- the product complex of the gas-phase ligand exchange MoO2Br2 + AlH3 → MoH(O)2Br + AlH2Br, singlet: PBE0-D3(BJ)//ωB97X-D3(BJ) (remark: not checked against measurements) H − H(separated reactants) at 298 K -149.8 kJ/mol
- an isolated pair of neutral Ga and Ba atoms, lowest electronic state found, relative to the separate atoms: scalar-relativistic PBE0 (remark: not checked against measurements) V(r = 0.3 Å) 10162.5 eV, V(r = 0.35 Å) 6874.6 eV, V(r = 0.4 Å) 4794.3 eV, V(r = 0.45 Å) 3364.6 eV, V(r = 0.5 Å) 2429.0 eV, V(r = 0.6 Å) 1363.9 eV